Calculated properties

r2SCAN run on CaNi5Zn7 [Imm2] finished: net magnetization = 0.0 Bohr magnetons per atom
HSE06 run on Ca3UN4 [#139] finished: net magnetization = 0.0 Bohr magnetons per atom
r2SCAN+rVV10 run on La6UO12 [#148] finished: net magnetization = 0.0 Bohr magnetons per atom
r2SCAN+rVV10 run on ZrTaSe4 [#10] finished: net magnetization = 0.0 Bohr magnetons per atom
r2SCAN+U+rVV10 run on Hg2NiTeO6 [R-3] finished: net magnetization = 0.0 Bohr magnetons per atom
r2SCAN run on Ca3Ni4Ge4 [#217] finished: net magnetization = 0.0 Bohr magnetons per atom
r2SCAN+rVV10 run on BeSiAsP [#9] finished: net magnetization = 0.0 Bohr magnetons per atom
r2SCAN run on Zr2Ir [#62] finished: net magnetization = 0.0 Bohr magnetons per atom
r2SCAN run on Pr2Ni2Sn [#71] (remark: 4f moments left out) finished: net magnetization = 0.0 Bohr magnetons per atom
r2SCAN+rVV10 run on Pt2Ge3 [#62] finished: net magnetization = 0.0 Bohr magnetons per atom
r2SCAN run on BiTh2N2 [#139] finished: net magnetization = 0.0 Bohr magnetons per atom
r2SCAN+rVV10 run on Zr3Zn5 [#123] finished: net magnetization = 0.0 Bohr magnetons per atom
r2SCAN+U run on Na3Fe5O9 [#15] finished: net magnetization = 0.0 Bohr magnetons per atom
r2SCAN run on TcRu3 [#194] finished: net magnetization = 0.0 Bohr magnetons per atom
r2SCAN run on Tl16Hg7TcTe16 [#1] finished: net magnetization = 0.0 Bohr magnetons per atom
r2SCAN+D4 run on As3TeSe2 [P-3m1] finished: net magnetization = 0.0 Bohr magnetons per atom
PBEsol run on Sc4ZrN4 [I4/m] finished: net magnetization = 0.0 Bohr magnetons per atom
r2SCAN+rVV10 run on Cs2Mg2Te3 [C2/m] finished: net magnetization = 0.0 Bohr magnetons per atom
r2SCAN+rVV10 run on HgCdTeS [#160] finished: net magnetization = 0.0 Bohr magnetons per atom
r2SCAN run on Bi7Ru16NbO48 [#162] finished: net magnetization = 0.0 Bohr magnetons per atom
r2SCAN+rVV10 run on ytterbium dodecaboride [#225] finished: net magnetization = 0.0 Bohr magnetons per atom
r2SCAN+rVV10 run on aluminium tetraoxycarbide [#36] finished: net magnetization = 0.0 Bohr magnetons per atom
r2SCAN-L run on Ba3Ag11 [Immm] finished: net magnetization = 0.0 Bohr magnetons per atom
r2SCAN run on GdMnB4 [Pbam] (remark: the magnetic order is undecided) finished: net magnetization = 0.8 Bohr magnetons per atom
r2SCAN run on MnFeGaO4 [Imma] finished: net magnetization = 0.0 Bohr magnetons per atom [observed: MnFeGaO4 (spinel, Fd-3m): saturation moment per atom 0.0786 μB (slowly cooled)]
r2SCAN+rVV10 run on Ca3ZnGe2 [Pnma] finished: net magnetization = 0.0 Bohr magnetons per atom
r2SCAN+U+rVV10 run on NaNiIO6 [P312] finished: net magnetization = 0.0 Bohr magnetons per atom
r2SCAN run on Ac3Cd2In3 [Cmcm] finished: net magnetization = 0.0 Bohr magnetons per atom
r2SCAN+rVV10 run on K2HfTe3 [#11] finished: net magnetization = 0.0 Bohr magnetons per atom
r2SCAN run on RhSiTe [Pbca] finished: net magnetization = 0.0 Bohr magnetons per atom
r2SCAN run on YPdZn [#189] finished: net magnetization = 0.0 Bohr magnetons per atom
r2SCAN+rVV10 run on AgV2Se4 [P3m1] finished: net magnetization = 0.0 Bohr magnetons per atom